A15 Zr3Sn was studied in r²SCAN, where its maximum atomic magnetic moment μ_max equals 0.17 Bohr magnetons, its saturation magnetisation μ_0M_s equals 0.13 T, its absolute value of the spin polarization at EF equals 17 % and its lowest energy among non-FM spin configurations, referenced to FM equals 7 meV per magnetic atom.
Cu2 Mn3 Ni1 O8 (space group P4332) was studied in r²SCAN, where its elastic shear modulus equals 66 GPa and its E-modulus equals 177 GPa.
Within r²SCAN, Al1 Cu2 In1 Te4 (space group I-4) is found to have an elastic shear modulus of 24 GPa and an E-modulus of 63 GPa.
Within r2SCAN+rVV10, Ba4 I3 In1 (space group Pm-3m) is found to have an incompressibility of 25 GPa.